Computed values

Compound  Case  Functional  Remark  Binding energy of N relative to a free N atom (positive if bound), Fermi level at the CBM of amorphous InGaZnO4 [eV]
V_O with added N near the a-Al2O3/a-InGaZnO4 interface  6.6 Å into the a-InGaZnO4 from interface 2  r²SCAN  one site in one model; a lower structure may be missing; includes a wider rearrangement of the stack; not checked against measurements  4.18